Calculated properties

Calculations on As1 Ir1 Te1 [Pmn21] with HSE06 yield a theoretical minimum vertical band gap of 1.923 eV and a mh* (harmonic average over directions) of 0.256 m_e. Calculations on ordered Mg0.5Zn0.5S0.5Se0.5 [R3m] (at 1.5 GPa) with r2SCAN yield a mean atomic volume of 22 Å³ per atom. Calculations on ordered K0.5Na0.5ZnBi [P4mm] with PET-MAD-S 1.6 (machine-learned potential) yield a Voigt–Reuss–Hill shear modulus of 10.13 GPa, a Hill Young's modulus EH of 25.29 GPa, a stiffness matrix element C11 of 52.90 GPa, a stiffness matrix element C12 of 9.05 GPa, a stiffness matrix element C13 of 12.58 GPa and a stiffness matrix element C33 of 12.77 GPa. Calculations on ordered Mg0.75Zn0.25Se0.5Te0.5 [R3m] with LDA (VWN) yield a theoretical minimum vertical band gap of 1.131 eV. Calculations on Cd1 Ga4 S1 Sb4 [R3m] with MS0 yield a heat of formation of -0.2 eV/atom. With PBEsol, we obtain for ordered SrCuGe0.5Si0.5 [P4mm] a lowest q = 0 optical phonon frequency ν_opt (minus sign if imaginary) of 64.87 cm⁻¹, a basal-plane resistivity due to electron-phonon scattering at 300 K of 21.01 μΩ cm, a c-axis ρe-ph at 300 K of 141.3 μΩ cm, an e-ph coupling constant of 0.395 and an electron mean free path λ (300 K) of 6.366 nm. Calculations on Au1 Ba1 F1 Se1 [P4/nmm] with SG4 yield a heat of formation of -1.9 eV/atom. With r2SCAN, we obtain for Pt6SnPb5 [R32] (-0.75% biaxial strain in the (0001) plane) a DOS near EF (about ±0.4 eV) of 0.424 states/eV per atom, an E(ε) − E(0) of 1.608 meV/atom and an avg. in-plane stress (+ = tension) of -1.541 GPa. Calculations on Ag3 Na1 S4 Ti1 [P-43m] with GW (G0W0 from HSE06) yield a theoretical minimum vertical band gap of 3.389 eV. With RS-DDH, we obtain for Cl1 Cs2 O1 Rb1 [P4/mbm] a theoretical energy gap of 2.8 eV. Calculations on At3 Ca5 P3 Sr1 [Cm] (at 1.5 GPa) with r2SCAN yield a mean atomic volume of 31 Å³ per atom. With HSE06, we obtain for ordered LiIn0.5Ga0.5Se2 [I-4] a mean atomic volume of 25 Å³ per atom.